First-principles data

HSE12s run on 1T-niobium(IV) telluride, Sn_Te, 25% Sn finished: mean density of states in a window of roughly ±0.4 eV centred on EF = 0.509 states/eV per atom
HSE12 run on Nb3Mn2Ru (space group P4/mmm), Hf substituting for Nb (next to 8 Mn and 6 Nb), 1 in 12 finished: mean density of states in a window of roughly ±0.4 eV centred on EF = 0.281 states/eV per atom
PBEsol run on Ca2PtNiN (space group P4/mmm), neutral Ni vacancy, 30-atom cell finished: mean density of states in a window of roughly ±0.4 eV centred on EF = 0.365 states/eV per atom, spin polarization ratio near the Fermi energy = -2.47 %, net spin magnetic moment per cell = 1.294 μ_B, largest on-site spin moment = 0.416 μ_B
vdW-DF-cx run on tetragonal InScY2O (space group P4/mmm, #123) finished: mean density of states in a window of roughly ±0.4 eV centred on EF = 0.680 states/eV per atom
PBEsol run on tetragonal PdZr2Si2 (space group P4/mbm, #127) finished: mean density of states in a window of roughly ±0.4 eV centred on EF = 0.416 states/eV per atom
HSE06 run on tetragonal Mo2W2TaSi10 (space group I4/mmm, #139), Sn_Si (next to 5 Si, 1 Ta and 4 W), 5% Sn finished: mean density of states in a window of roughly ±0.4 eV centred on EF = 0.130 states/eV per atom
r2SCAN run on Hf2PdNi3Al2 (space group P3m1) finished: mean density of states in a window of roughly ±0.4 eV centred on EF = 0.526 states/eV per atom
HSE12s+SOC run on monoclinic RhCoNb2 (space group C2/m, #12) (remark: doubtful: the cells may be in different spin or electronic states, so their differences needn't come from the stated change) finished: mean density of states in a window of roughly ±0.4 eV centred on EF = 0.745 states/eV per atom